[hybrid DFT (HSE06)] monoclinic HfO2, In_Hf-F_i (remark: In_Hf–F_i(0) can rearrange into a lower defect; the host may rearrange around In_Hf–F_i(0); In_Hf–F_i can rearrange into a lower defect; the host may rearrange around In_Hf(+1); F_i(+1) can rearrange into a lower defect; F_i can rearrange into a lower defect): binding energy (positive if they attract) (Fermi level at the host's own trapped hole's level) = 1.10 eV